Simulation summary

Q: What does r²SCAN+U give for BaSr7CoFe7O24 (R3m)?
A: The average net Bader charge per Ba atom is 1.57 e, the average net Bader charge per Sr atom is 1.64 e, the average net Bader charge per Co atom is 1.76 e, the average net Bader charge per Fe atom is 1.96 e and the average net Bader charge per O atom is -1.19 e.

Q: What does r2SCAN meta-GGA give for Tb6Co2Ga (Immm)?
A: The average net Bader charge per Tb atom is 0.92 e, the average net Bader charge per Co atom is -1.76 e and the average net Bader charge per Ga atom is -2.00 e.

Q: What does r2SCAN meta-GGA give for Mn5Al2B2 (Cmce)?
A: The average net Bader charge per Mn atom is 0.13 e, the average net Bader charge per Al atom is 0.58 e and the average net Bader charge per B atom is -0.91 e.

Task: estimate the r2SCAN meta-GGA result for SrMgGaSn2 (I-4m2).
Answer: average net Bader charge per Sr atom 1.40 e, average net Bader charge per Mg atom 1.52 e, average net Bader charge per Ga atom -0.40 e and average net Bader charge per Sn atom -1.26 e

Task: estimate the r²SCAN+rVV10 result for C34H28CoN4O10 (P-1).
Answer: average net Bader charge per N atom -1.35 e, average net Bader charge per H atom 0.21 e, average net Bader charge per Co atom 1.43 e, average net Bader charge per C atom 0.32 e and average net Bader charge per O atom -1.27 e

Task: estimate the r²SCAN+rVV10 result for FrKH2 (R-3m).
Answer: average net Bader charge per Fr atom 0.74 e, average net Bader charge per K atom 0.80 e and average net Bader charge per H atom -0.77 e

Task: estimate the r2SCAN meta-GGA result for Cr5Rh6Sn (Immm).
Answer: average net Bader charge per Cr atom 0.84 e, average net Bader charge per Rh atom -0.78 e and average net Bader charge per Sn atom 0.51 e

Q: What does r²SCAN+rVV10 give for Cs4Hg3Br10 (I4/mmm)?
A: The average net Bader charge per Cs atom is 0.86 e, the average net Bader charge per Hg atom is 0.75 e and the average net Bader charge per Br atom is -0.57 e.

Q: What does r2SCAN meta-GGA give for SmAuPb (P6_3/mmc)?
A: The average net Bader charge per Sm atom is 1.57 e, the average net Bader charge per Au atom is -1.07 e and the average net Bader charge per Pb atom is -0.50 e.

Q: What does r2SCAN meta-GGA give for Sr3Ca2Au (Immm)?
A: The average net Bader charge per Sr atom is 1.03 e, the average net Bader charge per Ca atom is -0.48 e and the average net Bader charge per Au atom is -2.14 e.

Task: estimate the r2SCAN meta-GGA result for La3Ir4P4 (Immm).
Answer: average net Bader charge per La atom 1.61 e, average net Bader charge per Ir atom -0.71 e and average net Bader charge per P atom -0.50 e

Q: What does r2SCAN meta-GGA give for tau-zirconium(IV) hydrogen phosphate?
A: The average net Bader charge per Zr atom is 2.84 e, the average net Bader charge per H atom is 0.65 e, the average net Bader charge per P atom is 3.91 e and the average net Bader charge per O atom is -1.50 e.

Task: estimate the r²SCAN+U result for SrCuV2O7 (Pnma).
Answer: average net Bader charge per Sr atom 1.69 e, average net Bader charge per Cu atom 1.31 e, average net Bader charge per V atom 2.27 e and average net Bader charge per O atom -1.08 e

Task: estimate the r2SCAN meta-GGA result for pseudo-hollandite RbCr5Se8.
Answer: average net Bader charge per Rb atom 0.83 e, average net Bader charge per Cr atom 1.26 e and average net Bader charge per Se atom -0.89 e

Q: What does r2SCAN meta-GGA give for CaAg2Ga (Pnma)?
A: The average net Bader charge per Ca atom is 1.40 e, the average net Bader charge per Ag atom is -0.61 e and the average net Bader charge per Ga atom is -0.19 e.

Task: estimate the r2SCAN meta-GGA result for Zr3Co2AuAl3 (P-62m).
Answer: average net Bader charge per Zr atom 1.45 e, average net Bader charge per Co atom -1.78 e, average net Bader charge per Au atom -3.04 e and average net Bader charge per Al atom 0.75 e